DFT results

When Ti$_2$S$_3$Se [P3m1] is calculated with GFN1-xTB (tight binding) (remark: doubtful: it relaxed to a cell whose proportions differ from the given one's by over 8%; without LO-TO splitting), the maximum zone-center phonon frequency (no LO-TO splitting) is 344 cm-1.